Simulation summary

With HSE06 hybrid DFT, we obtain for Ir3Ge5 (P21/c, No. 14) a calculated direct gap Eg^dir of 0.95 eV and a calculated Eg^SOC of 0.82 eV.